Al(CH₃)₂Cl* dissociation to Al(CH₃)Cl* + CH₃* on the Al termination of θ-CuAl₂(001) at a precoverage of 8.2 Cl atoms nm⁻², surface cell area 1.46 nm²; r2SCAN+rVV10//rev-vdW-DF2 (remark: the same calculation in rev-vdW-DF2 missed its lab check on clean surfaces' barriers; the surface itself rearranges; the layer rearranges into a higher form than its reference, and a lower one may exist; only an estimate, as no saddle converged; it binds differently on the clean surface); energy of the transition state less that on the clean surface, both relative to the gas: 2.49 eV
Ge adatom on Hf(0001); transition-state theory on r2SCAN+rVV10 with PBEsol's prefactor (remark: this method missed its lab check on barriers; the slab's magnetism may be an artefact); rate per path of hopping in the easiest direction (25 °C): 9.4e+06 s⁻¹; rate per path of hopping in the easiest direction (100 °C): 1.2e+08 s⁻¹; rate per path of hopping in the easiest direction (250 °C): 2e+09 s⁻¹; rate per path of hopping in the easiest direction (400 °C): 9.8e+09 s⁻¹
near-interface H-decorated P_Si defect in the polar-face SiO₂/4H-SiC stack, 0.8 Å from the SiO₂/4H-SiC(0001) Si-face interface (interface 1), on the 4H-SiC side; HSE06 hybrid DFT (remark: one site in one model; its depth differs with its charge; not checked against measurements); binding energy (positive if bound) relative to interstitial H 7.0 Å into the 4H-SiC (Fermi level at the CBM of 4H-SiC): 1.04 eV
reaction Hdmap* → dmap* + H* on Al/Cu-terminated η2-CuAl(001) (axes b < c < a), Hdmap: 1-dimethylamino-2-propanol, dmap: 1-dimethylamino-2-propoxide; RPBE//rev-vdW-DF2 (remark: not checked against measurements); reaction energy (each species adsorbed separately): -0.95 eV
hafnon (HfSiO₄), Ni(Hf) center, charge -1, spin 3/2, about Cs symmetry, nucleus: O with 1 Si at 1.62 Å, 1 Hf at 2.10 Å and 1 Ni at 2.13 Å, 2.13 Å from the atom with the most spin, mean of 2 alike; r2SCAN on HSE06 geometries; quadrupole coupling eQVzz/h of ¹⁷O: 4.01 MHz; net spin on the atom (in its Voronoi cell): 0.169 electrons
hydroxylated monoclinic ZrO2(001), with 7.5 bridging OH per nm², C atom (in C3H9Si; bonded to 3 H and Si; one of 3 alike) of the adsorbed product of the step O-H* + SiMe3(NMe2) → O-SiMe3* + HNMe2, coverage 0.93 per nm²; r2SCAN on r2SCAN+rVV10 geometries (remark: the product may have lower forms); Bader charge of C (ground state): -0.71 e; Bader charge of C (with the core hole, counting its charge): -1.41 e; adsorbate's gain of Bader electrons with the core hole (which overstates the charge transfer): 0.10; range of the initial-state C 1s shifts over the like atoms (highest less lowest): 0.07 eV
zinc-blende Si₀.₅Ge₀.₅, (Oᵢ + Fᵢ) complex, ordered alloy, charge state +1, Cs symmetry; HSE06 at r2SCAN's lattice; bond length O-Si (at the defect, 64-site cell, one k-point): 1.605 Å; bond length F-Si (at the defect, 64-site cell, one k-point): 1.666 Å
Ge(100)-(2×1) slab fully Cl-capped at the dimers, one Cl per dimer atom, etch step (*Ge)GeCl3 + F(g) → *Ge• + GeCl3F(g) (F• breaking the last Ge-Ge back bond; once the site has reacted with 2 Cl2), 1.28 nm² surface cell; RPBE//r2SCAN+rVV10 (remark: not checked against measurements; includes the strain of a crowded layer); adsorption energy before reaction (negative if bound): -0.58 eV; reaction energy (from the separated reactants to the separated products): -6.12 eV; reaction energy (from the separated reactants to the adsorbed products, before desorption): -5.92 eV; desorption energy of the gaseous product: -0.20 eV